Computed values

A neutral Zn vacancy (VZn) (site 4 of 6) in Zn3SSe2 (P3m1) (36-atom cell, from the pure elements) was studied in DFT-PBEsol, where its formation energy equals 3.75 eV.